First-principles data

compound, space group, case, theory, remark, result
the aqueous cleavage of the Si-N bond of Si(OH)3-NHSiH3 (a cluster model of silicon nitride) by OH⁻, -, "no further explicit waters, etchant at 1 mol/L, associative path", r²SCAN-D4/SMD//B3LYP-D4, "this method missed its lab check; with so few waters the separated reactants lie too high, so the etchant seems too reactive", "ΔGRC relative to isolated reactants (T = 25 °C) -58.9 kJ mol⁻¹; G(TS1) − G(separated reactants) for Si–O formation at 25 °C 0.3 kJ mol⁻¹; Gibbs free energy change for forming the intermediate adduct from the separated reactants at 25 °C -40.1 kJ mol⁻¹; relative Gibbs energy of TS2 (Si-N cleavage and H transfer, 25 °C, separated reactants = 0) 10.1 kJ mol⁻¹; product-complex free energy at 25 °C, referenced to the free reactants -69.2 kJ mol⁻¹"
low-density a-InGaZnO4 model with ρ = 5.53 g·cm⁻³, -, "O atom (neighbours Ga at 1.88 Å (which has 4 O), Ga at 1.98 Å (4 O), In at 2.04 Å (5 O)), pristine, quenched model 6, 1 eV broadening, energies calibrated against the measured ZnO peak", r²SCAN with half a core hole, not checked against measurements; a learned potential made the glass, "O K-edge absorption intensity at the top of peak 1 of 3 (as a cross section) 1.06 Mb; cross section at the 2nd of 3 maxima in the O K-edge NEXAFS 1.02 Mb; O K-edge XAS peak height (absolute cross section, 3rd of 3 peaks) 0.50 Mb"
isolated Bi adatom on Co(0001) at an A step (square microfacet), -, -, RPBE, the same calculation in r2SCAN+rVV10 missed its lab check on metal adatoms, "ΔE_ads at the bottom of the step, from the free atom (negative for exothermic adsorption) -3.585 eV"
"amorphous Si2N2O surface with 1.7 NH2/nm², 3.4 OH/nm² and 3.4 NH/nm²", -, "etch step (*N)(*O)2SiF + HF(g) + HF(g) → (*N)(*O)SiF2 + *OH + HF(g) (HF breaking the Si-O back bond, with a second HF as the proton's relay), initial Si coordination: F 1.59, O 1.62, O 1.62, N 1.70 Å, 1.62 Å bond broken, cell area 1.18 nm²", transition-state theory on rev-vdW-DF2//r²SCAN+rVV10, "r2SCAN+rVV10 missed its lab check on barriers; its edge-sharing tetrahedra may be unusually reactive; one patch of a glass that a learned potential made; one site of one small amorphous model; the surface is metastable, as it has a lower form", log10(k/s⁻¹) for barrier crossing from the adsorbed state at 25 °C -8.1; log10(k/s⁻¹) for barrier crossing from the adsorbed state at 250 °C 0.5; log10(k/s⁻¹) for barrier crossing from the adsorbed state at 600 °C 5.1
4H-SiC, P63mc, "Si-site Co, hexagonal Si position in the 4H lattice, charge q = -2, 3 unpaired e⁻", HSE06 (partly with r²SCAN force constants) + T-matrix, "not checked against measurements; the defect's scattering is probably a little low; a charged defect's resonance can depend on the cell's size; leaves out scattering by the defect's spin or reorientation; from a small supercell, whose images affect the defect strongly", "first (lowest) phonon-scattering resonance frequency, from phase shifts, whether sharp or broad 6.0 THz"
diamond (C), -, "defect pair of H at an interstitial site and Be at a substitutional site, charge 0, Cs symmetry, local vibrational mode: the 3rd highest of 3", r²SCAN, may depend on the cell's size and k-points, harmonic frequency ω 1373 cm^-1
"reaction intermediate of RuOF4 + Al(CH3)2Cl → RuOClF3 + Al(CH3)2F (ligand exchange, gas phase)", -, "singlet state, old and new bonds both present", PW6B95-D3(BJ)//ωB97X-D3(BJ), not checked against measurements, "H_rel (298 K, separated reactants as zero) -119.2 kJ mol⁻¹"
"In-Ga-Zn oxide (amorphous, 1:1:2 metal atomic ratio)", -, "In atom (neighbours O at 2.07, 2.12, 2.15, 2.22, 2.26 and 2.52 Å; nearest metal Zn at 3.12 Å), quenched, defect-free, sample ID 8", r²SCAN ΔSCF, not checked against measurements; a learned potential made the glass, In 3d binding energy relative to the average for indium in the defect-free film -0.04 eV
N on O's site with added F near the interface of amorphous SiO2 on amorphous InGaZnO4, -, 1.3 Å into the amorphous InGaZnO4 from interface 1, HSE, one site in one model; includes a wider rearrangement of the stack; its depth differs with its charge; not checked against measurements, "Eb(F) at constant q = 0 (vs. free F atom, Eb > 0 means bound) 2.84 eV"
"1,3-cyclohexadiene on Ir(111) at a precoverage of 2.9×10¹⁴ PF3 cm⁻²", -, "1.03 nm² cell, chd: 1,3-cyclohexadiene", optB88-vdW//rev-vdW-DF2, the same calculation in rev-vdW-DF2 missed its lab check on clean surfaces, "adsorption energy, with more negative values meaning stronger binding -2.26 eV; adsorption energy relative to that on the clean surface (positive = destabilized) 0.13 eV"
Pb in place of Ba at the 180° domain wall on (100) in tetragonal BaTiO3, -, "with a and b clamped to SrTiO3, charge 0, defect at (0, 0, 0) of the non-polar parent's cell, one defect per 65 Å² of wall", HSE06 on r²SCAN+rVV10 geometries, not checked against measurements; the defect partly reverses its neighbours, energy of attraction between the defect and the domain wall (negative if they repel) 0.001 eV; abs(ΔE) between the two domains 0.000 eV
interstitial Ti in amorphous LaAlO3, -, "charge state +1, EF at midgap, averaged over the lowest-energy site of each cell", PBEsol on r²SCAN geometries, not checked against measurements; a learned potential made the glass; charge or spin leaves the guest in some cells, heat of solution relative to bulk Ti -0.05 eV; solution energy relative to a free Ti atom -5.87 eV
RuAl (CsCl-type) Σ7(321)[-111] STGB with Co substituted for Ru, -, areal solute density 1.0 atoms/nm², r²SCAN + Landauer transport, this method missed its lab check on pure metals' clean boundaries; what a magnetic solute adds depends strongly on the functional; the functionals differ on the solute's moment; may not be converged, spin-up specific resistance 2.00 fΩ m²; spin-resolved specific resistance (spin down) 2.08 fΩ m²
"bixbyite-phase In2O3(111) after hydroxylation, with 3.4 OH/nm² in bridging positions", -, "surface In atom (bonded to 5 O, and to O of the adsorbate; 1.4 Å below the adsorbate-free surface's top heavy atom; one of 2 alike) beside reacted hexafluoroacetylacetone (enol) (split into C5HF6O2 (on In) and H (on O)), 0.56 nm⁻² coverage", PBEsol ΔSCF on r²SCAN+rVV10 geometries, "its lab check passed, but had no case like this; other products may be lower", In 3d5/2 core-level shift with respect to the substrate line 0.29 eV
gas-phase formation of ZrClF3 and HCl from ZrCl2F2 and HF by protonolysis, -, -, CCSD(T)//ωB97X-D3(BJ), "the same calculation in ωB97M-V missed its lab check on activation energies; its basis overbinds saddles with such heavy atoms, so the barrier is probably too low", enthalpy of the singlet transition state relative to the separated reactants at 298 K -5.3 kJ mol⁻¹
ZrO2, P21/c, "baddeleyite structure, axes a < b < c, β = 99°, in shear on (110) along [00-1], other stresses relaxed", r²SCAN, -, shear force per unit deformed area at 1.4% shear strain 1.11 GPa; shear force per unit deformed area at 3.5% shear strain 2.73 GPa; shear force per unit deformed area at 7% shear strain 5.30 GPa; shear force per unit deformed area at 8.8% shear strain 6.42 GPa; shear force per unit deformed area at 10.5% shear strain 7.14 GPa; shear force per unit deformed area at 11% shear strain 7.20 GPa
"WSi2(112) surface reaction WOCl4* → WOCl3* + Cl* (tetragonal structure, Si-terminated slab, 6.4 at./nm² of preadsorbed Cl)", -, lateral cell area: 1.24 nm², r²SCAN+rVV10//rev-vdW-DF2, "the same calculation in rev-vdW-DF2 missed its lab check on clean surfaces' barriers; the layer has a lower arrangement that the search missed; the surface itself rearranges; may include a further rebuilding of the surface; any barrier to entering the layer is left out; only an estimate, as no saddle converged", ETS − E(gas-phase reactant) 0.16 eV
Ni2Al3, P-3m1, "dissolved Si, rich limits set by the pure elements or spontaneous vacancies, ignoring other compounds", r²SCAN, this method missed its lab check; this route is in doubt, "activation energy for Ni-vacancy-mediated diffusion at equilibrium under Ni-rich conditions, referenced to the most stable site 7.60 eV; activation energy for Ni-vacancy-mediated diffusion at equilibrium under Al-rich conditions, referenced to the most stable site 3.34 eV"
"Si0.5Ge0.5(100), with OH on each dimer's Si and H on its Ge, on alternate sides of the row", -, "recoil ejection of GeH from the surface, kick along the outward normal to the group GeH as a whole, which has 2 Ge-Ge and 1 Ge-Si bonds to the surface and whose Ge lies 2.09 Å below the highest atom, 1.22 nm² cell at 0 K", r²SCAN molecular dynamics, not checked against measurements, threshold recoil energy (at which the Ge leaves as Ge) 7.88 eV
bare Ti(0001), -, "ordered monolayer of the thiol C4H10S (R-SH → RS* + ½ H2, R = butyl)", optB88-vdW on rev-vdW-DF2 geometries, "this kind of calculation missed its lab check; r2SCAN+rVV10's magnetism here may be an artefact; at one density or more, without spin, though the layer may be magnetic", "grafting density giving the lowest per-molecule energy (of 3.85, 4.49 and 5.39) 3.85 molecules/nm²"
"In-Ga-Zn oxide (amorphous, 5:1:6 metal atomic ratio)", -, "In atom (bonded to 5 O; to 4 O without the defect; 2.82 Å from the defect) at interstitial H (charge -1; as a hydroxyl; nearest metals Zn at 2.5 Å, Zn at 2.6 Å, Ga at 2.7 Å, In at 2.7 Å and In at 2.8 Å)", LAK on r²SCAN geometries, "such values missed their lab check, which had only other elements; a learned potential made the glass; it may ionize in a larger cell; metals trap two of the electrons, and in HSE06 such forms are almost never as stable as charge +1; includes a lasting rearrangement of the glass", quadrupole coupling constant C_Q of ¹¹⁵In 135 MHz
clean InSb(110), -, "reaction In(CH3)3(g) → In(CH3)2* + CH3* (dissociative adsorption; In(CH3)2 goes to the Sb atom and CH3 to the In atom) at two bonded surface atoms (bare In and bare Sb), 1.80 nm² cell", r²SCAN+rVV10, -, "In–Sb distance for the bond formed in the reaction, in the product 2.80 Å; C–In distance for the bond formed in the reaction, in the product 2.18 Å"
"hydroxylated rutile SnO2(110), with 4.7 terminal OH and 4.7 bridging OH per nm²", -, "reaction O-H* + GaCl3 → O-GaCl2* + HCl (first ligand exchange), 1.29 nm² cell", transition-state theory on RPBE//r²SCAN+rVV10, r2SCAN+rVV10 missed its lab check on barriers; a lower path may exist; sensitive to the slab's thickness, log10 of the reaction rate per free site in s⁻¹ from the gas at 1 Torr and 400 °C -3.2
"calcium and titanium co-doped Al0.67Sc0.33N, hexagonal BN-like polymorph with planarity enforced, 4.17% and 4.17% of cation sites respectively", -, "stress-free, Al28Sc16Ti2Ca2N48 SQS supercell, one configuration", r²SCAN, not checked against measurements, total energy difference with respect to the wurtzite phase 65.4 meV per formula unit